Computed values

Formula  Space group  Functional  Spectral position of the reflectivity minimum [nm]  Reflectivity at the dip wavelength [%]
Y8CSe4S3  R-3m, #166  r²SCAN  400  14
Y2PdSi3  Fmmm, #69  r²SCAN  470  43
ZrNbGe  Pnma, #62  r²SCAN  400  45
TiNb2V  P4/mmm, #123  r²SCAN  600  51
Ir6Al2B  Fm-3m, #225  r²SCAN  630  44
Y2Pt3Al4Ge  P-4m2, #115  r²SCAN  740  58
Sc2Rh5Ga  Pbam, #55  r²SCAN  650  46
YScPdCu  F-43m, #216  r²SCAN  410  20
BaRhGe  P4/nmm, #129  r²SCAN+rVV10  500  30
EuCoOSe  P63mc, #186  r²SCAN  580  13
Sc3Zr3RhTe2  P-62m, #189  r²SCAN  480  40
Ti3Mn2  P4/mmm, #123  r²SCAN  560  47